Calculated properties

an α-FeSi2/Si(100) Schottky junction, with interfacial W was studied in r2SCAN meta-GGA, where its interfacial energy per unit area (γ_int) equals 1.29 J m⁻². a Li/c-BN(001) Schottky junction was studied in r2SCAN meta-GGA, where its interfacial energy per unit area (γ_int) equals 2.54 J m⁻². Within r2SCAN meta-GGA, a PtSi/CdSe(000-1) Schottky junction is found to have an interfacial energy per unit area (γ_int) of 0.77 J m⁻². Within r2SCAN meta-GGA, MgAg on GaN(10-10) is found to have an interfacial energy per unit area (γ_int) of 1.00 J m⁻². ZrNi2Ga on α-Ga2O3(0001) was studied in r2SCAN meta-GGA, where its interfacial energy per unit area (γ_int) equals -1.12 J m⁻². Within r2SCAN meta-GGA, a Ti3SiC2/α-Ga2O3(0001) Schottky junction is found to have an interfacial energy per unit area (γ_int) of -3.39 J m⁻². a NiSb2/Ge(111) Schottky junction was studied in r2SCAN meta-GGA, where its interfacial energy per unit area (γ_int) equals 0.79 J m⁻². Pt3Si on 4H-SiC(000-1) was studied in r2SCAN meta-GGA, where its interfacial energy per unit area (γ_int) equals 0.32 J m⁻².